Calculated properties

| crystal | symmetry | case | method | remark | result |
|---|---|---|---|---|---|
| aqueous conversion of [CrO2(C3H3O4)(OH)] (tetrahedral, singlet, ligand bound by 1 carboxyl O, protonated at carboxyl O) to [CrO3(C3H4O4)] (tetrahedral, singlet, ligand bound by 1 carboxyl O, protonated at carboxyl O ×2) | - | balanced by liquid water; ligand, in any protonation state: malonate | ωB97M-V/SMD//B3LYP-D4 with no outer waters | not checked against measurements | standard Gibbs energy change at 25 °C 6.8 kJ/mol |
| α-cristobalite SiO₂(101) surface with 4.9 single silanol groups/nm² | - | reaction Y-O-H* + SiH(NMe2)3 → Y-O-SiH(NMe2)2* + HNMe2 (next cycle's ligand exchange; following O-H* + YCp3 → O-Y(C5H5)2* + CpH and then O-Y(C5H5)2* + H2O → O-Y(C5H5)(OH)* + CpH and then O-Y(C5H5)(OH)* + H2O → O-Y(OH)2* + CpH; the grafted Y is bonded to three O and one OH of the surface), simulation box cross-sectional area: 1.63 nm2 | HSE06-D3(BJ)//r2SCAN+rVV10 | r2SCAN+rVV10 missed its lab check on barriers; a barrierless path may exist; a higher saddle may lie on the way; a surface group had already gained or lost an atom, unlike in the equation; the reference surface relaxed to a lower form; the starting fragment isn't quite the equation's | ΔE‡ relative to the adsorbed reactants 1.19 eV; TS energy relative to isolated reactants -0.02 eV; reverse barrier height measured from the adsorbed product state 1.18 eV; overall ΔE‡ including the desorption step (greatest rise from any state to any that follows it) 1.19 eV |
| nickel monosilicide | #62 | random substitution of silicon by sulfur, 12% of Si sites, equivalent to 6.2 per 100 total lattice sites | PBEsol | - | density of states at the Fermi level 0.36 states/(eV atom) |
| hexagonal La2O3 | P-3m1 | Sb on La's site, net spin 0 μB at charge 0 and 1 μB at charge -1 | HSE06 | one charge is never the lowest (negative U); the host also self-traps holes; from an extrapolated curve; such barriers missed their lab check, and real ones can be far lower | E_b (Marcus), hole capture, q = -1 0.88 eV |
| gas-phase protolysis PtH2(CH3)Cp + H2 → PtH3Cp + CH4 | - | - | ωB97X-D3(BJ) | - | d(Pt–H) of the new bond in the first product 1.55 Å; MBO of the newly formed Pt–H bond in product 1 0.88; net atomic charge of Pt in the first product by Hirshfeld partitioning 0.25 e; H-C bond length in the second product (bond formed by the reaction) 1.10 Å; Mayer bond index for the H-C bond formed in the second product 1.00 |
| the reaction AlH(CH3)2* → Al(CH3)2* + H* on Al/Sc-terminated Al3Sc(111) precovered with 10.3 Sc per nm² | - | 1.16 nm² cell | rev-vdW-DF2 | this method missed its lab check on clean surfaces' barriers; the clean surface was searched harder than the layer; the clean surface's value is doubtful | coverage-induced shift of the transition-state energy from its clean-surface value, both relative to the gas phase -0.91 eV |
| reaction of VOCl₃ with Si₂Cl₆ to form VO(SiCl₃)Cl₂ and SiCl₄ in the gas phase | - | - | PBE0-D3(BJ)//ωB97X-D3(BJ) | not checked against measurements; a species has a lower, rearranged form | reaction enthalpy ΔH_r (298 K) 21.9 kJ/mol |
| O_i near the a-ZrO₂/a-Al₂O₃ interface | - | 3.2 Å inside a-ZrO₂ from interface 2, coordinated by 2 O (q = +2) or 3 Zr (q = -2) | HSE06 | one site in one model; the defect moves or rebonds away from this site; its depth differs with its charge; this method missed its lab check | isotropic 17O hyperfine parameter at the most spin-polarized atom in charge state -1 -45.1 MHz |
| Au(111) (clean surface) | - | ordered monolayer of the phosphonic acid C6H7O3P (R-PO(OH)2 → RPO3* + H2, R = phenyl) | r2SCAN+rVV10 on rev-vdW-DF2 geometries | not checked against measurements; without the herringbone reconstruction; a small difference, which magnifies errors | grafting energy per additional molecule between grafting densities of 3.43 and 3.92 nm⁻² (negative = favourable) 0.6 eV; grafting energy per additional molecule between grafting densities of 3.92 and 4.58 nm⁻² (negative = favourable) 0.7 eV |
| Bi-for-Ti substitution in amorphous Ti₃₅Al₁₅N₅₀ | - | averaged over sites | RPBE on r2SCAN geometries | not checked against measurements; a learned potential made the glass | site-substitution energy against elemental bulk Bi and Ti 4.82 eV |
| Ni_5/CoSi₂(111) (bare, Si-Co-Si-terminated) | - | lowest-energy 3D or upright configuration | r2SCAN+rVV10 | - | shortest Ni-Ni distance in the cluster 2.29 Å; shortest bond length to surface Si 2.25 Å; total Bader charge of the cluster -0.31 e; Σm_Hirshfeld over the cluster atoms (spin only) 3.5 μB; E_adh (vs. isolated cluster at its as-adsorbed geometry, positive if bound) 12.91 eV |
| reaction SiFI₂* → SiFI* + I* on Si-terminated ZrSi₂(021) (axes c < a < b) | - | - | rev-vdW-DF2 | this method missed its lab check | barrier height from the adsorbed reactant to the transition state 0.19 eV |
| bare (110)-oriented Mo | - | band of the twist of CH2 bonded to C and Ru (mixed with the rock of CH2 bonded to C and Ru; the lower in wavenumber of 2 such; one mode per cell) at the reacting site after the step Ru(dmbd)(CO)3 → Ru(dmbd)(CO)2* + CO* (dmbd = 2,3-dimethylbutadiene), computational cell 1.1 nm² in area | PBEsol | not checked against measurements; the product may have lower forms | IR intensity per cell with the field normal to the surface 0.8 km/mol |
| hafnium diboride | #191 | Mn-on-B substitution (Mn_B) | optB86b-vdW on r2SCAN geometries | not checked against measurements; may not be converged with the cell's size | dissolution energy of Mn with elemental bulk Mn and B as reference states 4.98 eV |
| CO on the 2×1 reconstructed Si(100) surface terminated by one Br per dimer atom | - | adsorbed as the whole molecule, 0.85 per square nanometre | r2SCAN+rVV10 | - | adsorbate charge state from Bader charge analysis (net charge, electron gain negative) -0.01 e; shift in the local vacuum level above the surface upon adsorption -0.01 eV |
| elementary step Al(CH₃)₂ClI(ads) + ZrI₃(ads) → Zr(CH₃)I₃(ads) + Al(CH₃)ClI(ads) on Al-terminated D0_23 ZrAl₃(110) | - | - | harmonic transition-state theory on rev-vdW-DF2 | this method missed its lab check on barriers; the barrier may be too low, as DFT didn't follow the whole path | 200 °C forward rate constant per site at unit coverages, log10(k/s⁻¹) 2.0; 300 °C forward rate constant per site at unit coverages, log10(k/s⁻¹) 3.8; 400 °C forward rate constant per site at unit coverages, log10(k/s⁻¹) 5.0; log10(k_rev/s⁻¹) at 300 °C, per site at unit coverages -1.6 |